First-principles data

Compound  Symmetry  Case  Functional  Remark  Result
monoclinic Ca3Pt2Ga9  C2/m  Mg incorporated on the Ca sublattice (16-fold site), 1 of 6 replaced  HSE12s  -  density of states N(E) averaged over approximately E_F ± 0.4 eV 0.257 states/eV per atom
tetragonal WMn2Si  P4/mmm  -  r²SCAN  -  a-axis length 4.028 angstrom; lattice parameter c 2.945 angstrom
orthorhombic In4N3As  Pmm2  Ge incorporated on the In sublattice (next to 2 N), 1 of 16 replaced  HSE06  doubtful: it includes the strain energy of another functional's geometry  substitution energy E_sub 0.37 eV
orthorhombic K3HWOS4  Pmn21  Se incorporated on the S sublattice (site 2 of 3), 1 of 16 replaced  r²SCAN  -  calculated widest band gap in the vicinity of the Fermi level 2.537 eV; calculated energy gap between occupied and unoccupied states 2.537 eV